DFT results

## bixbyite indium oxide in Ia-3, No. 206, point defect Rh_In, charge +1, spin 1/2, on the In site with 6 O at a mean 2.18 Å, about Ci symmetry, nucleus: O with 1 Rh at 2.00 Å and 3 In at 2.21 to 2.28 Å, 2.0 Å from the atom with the most spin, mean of 2 alike
r²SCAN on HSE06 geometries results
remark: in a test radical the isotropic part was over 25% off the all-electron value
Fermi contact hyperfine coupling a_iso of ¹⁷O: -5.54 MHz
electron–nuclear dipolar coupling constant T for ¹⁷O (A∥ = A_iso + 2T): -7.22 MHz